First-principles data

According to optB88-vdW//rev-vdW-DF2, decomposition of SiH3Cl* to SiH3* + Cl* on Ru/Si-terminated RuSi(110) in the CsCl structure type, preloaded with 12.3 F/nm² (0.97 nm² cell) (remark: the same calculation in rev-vdW-DF2 missed its lab check on clean surfaces' barriers; the surface itself rearranges; the layer rearranges into a lower form than its reference; the layer has a lower arrangement that the search missed; the barrier may be far too high, as the path may not begin at the reactant's lowest pose; counts from the reactant's rearranged layer; the top may be too high, as its layer is in a higher form than the reactant's; may include a further rebuilding of the surface; only an estimate, as no saddle converged) has a reverse activation energy relative to the separately adsorbed products of 0.99 eV.